DFT results

Cu2HgSe2SiTe2 (#42) by HSE -> calculated lowest direct bandgap 0.832 eV
HgIn2Te2 (#2), neutral V(Te) defect (6-fold site), 30-atom cell, from the pure elements by HSE (remark: doubtful: it includes the strain energy of another functional's geometry) -> defect formation enthalpy ΔHf 1.27 eV